First-principles data

When bulk TiO2 (anatase, I41/amd) is measured, the smallest direct gap is 3.5 eV. At the hybrid DFT (HSE06) level, the (1 0 0) surface of ramsdellite TiO₂ (9.4 Å slab) shows a calculated smallest valence-to-conduction band gap at the same k-point of 4.523 eV.

At the optB86b-vdW level, the (0 0 1) surface of SiGe (P4₁22, no. 91) (12.5 Å slab, dangling bonds saturated with H) shows a calculated smallest valence-to-conduction band gap at the same k-point of 1.025 eV.

At the hybrid DFT (HSE06) level, a (11-20) thin film of NaKGe₂As₂ (≈8 Å thick, Na → In substitution at the outermost Na sites) shows a calculated smallest valence-to-conduction band gap at the same k-point of 1.020 eV.

At the HSEsol level, GaCuOS (P2₁/c, no. 14) shows a calculated smallest valence-to-conduction band gap at the same k-point of 1.101 eV.

According to HISS, the (1 0 0) surface of SnRbCl₃ (P2₁/m, no. 11) (10.9 Å slab) has a calculated smallest valence-to-conduction band gap at the same k-point of 4.585 eV.

At the r2SCAN+SOC level, the (1 1 0) surface of ZrK₂F₆ (C2/c, no. 15) (11.3 Å slab) shows a calculated smallest valence-to-conduction band gap at the same k-point of 6.588 eV.

At the r2SCAN+D3(BJ)-ATM level, the (0 1 0) surface of PdSr₂O₄ (Pbam, no. 55) (4.9 Å slab) shows a calculated smallest valence-to-conduction band gap at the same k-point of 0.949 eV.

At the HISS level, the (1 0 0) surface of Cd₄SSe₂Te (I-42m, no. 121) (15.3 Å slab) (remark: doubtful: the cell's symmetry or starting geometry may have kept it from a lower structure) shows a calculated smallest valence-to-conduction band gap at the same k-point of 1.362 eV.

According to HISS, the (11-20) surface of CaCsSbBr₆ (P312, no. 149) (3.7 Å slab) has a calculated smallest valence-to-conduction band gap at the same k-point of 3.150 eV.

At the HISS level, the (1 1 0) surface of AlGaInP₃ (Cmc2₁, no. 36) (7.7 Å slab) shows a calculated smallest valence-to-conduction band gap at the same k-point of 2.972 eV.

At the DFT (r2SCAN) level, a free-standing 2D crystal of SnPO₃F (P2₁/c, no. 14) (2-layer stack) shows a calculated smallest valence-to-conduction band gap at the same k-point of 4.028 eV.

Experimentally, Al0.8Ga0.2Sb (alloy, F-43m) has a band gap of 1.49 eV (300 K, cast ingot, p-type 8.6e17 to 2.8e18 cm-3, optical). At the HSE03 level, the (1 0 0) surface of Al₄GaSb₅ (I-4m2, no. 119) (4.4 Å slab) shows a calculated smallest valence-to-conduction band gap at the same k-point of 1.801 eV.

At the r2SCAN+rVV10 level, the (110) surface of MgZnTe2 (I-42d) (20.0 Å film) shows a calculated smallest valence-to-conduction band gap at the same k-point of 2.572 eV.

At the OFR2 level, the (1 0 0) surface of Ag₂Ca₃F₈ (P2/m, no. 10) (20.0 Å slab) (remark: doubtful: the result may owe much to the strain of another method's geometry) shows a calculated smallest valence-to-conduction band gap at the same k-point of 2.183 eV.

At the HSE12 level, Si₄C₃Ge (Pmc2₁, no. 26) shows a calculated smallest valence-to-conduction band gap at the same k-point of 1.566 eV.

At the HISS level, CoAgK₂H₆ (P-3m1, no. 164) shows a calculated smallest valence-to-conduction band gap at the same k-point of 3.802 eV.